With r²SCAN+rVV10, we obtain for BMe3 adsorbed on bare CoSi2(111), ending in a Si-Co-Si trilayer (coverage 0.91 per nm², intact) a minimum nonbonded C(ads)···Si(surf) distance of 3.71 angstrom.

With r²SCAN+rVV10, we obtain for CF3 adsorbed on hydroxylated α-cristobalite SiO2(101) with 4.9 single Si–OH groups per nm² (coverage 0.61 per nm², intact) (remark: at best metastable, as a reacted form is lower in r2SCAN+rVV10) a minimum nonbonded C(ads)···Si(surf) distance of 3.52 angstrom and a largest change in carbon-fluorine bond length on adsorption of 0.008 angstrom.